r²SCAN+D3(BJ)-ATM run on SnZrBr6 (R-3), (11-20) surface, 6.8 Å film finished: surface energy = 0.21 J/m²
DFT-HSE06 run on Ba2Au2SnAs (P-6m2), (11-20) surface, 4.6 Å film (remark: doubtful: it includes the strain energy of another functional's geometry) finished: surface energy = 0.62 J/m²